First-principles data

pristine (11-20) facet of AlN, neutral Sn atom on Al's site, simulation box cross-sectional area: 1.07 nm2 / r²SCAN+rVV10 (remark: the reference has a trapped carrier, so it depends on that one's depth) / mean length of the Sn atom's bonds to the host (in the top atomic layer): 2.10 Å / mean length of the Sn atom's bonds to the host (in the second atomic layer): 2.06 Å / mean length of the Sn atom's bonds to the host (in the third atomic layer): 2.05 Å / mean length of the Sn atom's bonds to the host (in the fourth atomic layer): 2.04 Å / mean length of the Sn atom's bonds to the host (in the fifth atomic layer): 2.04 Å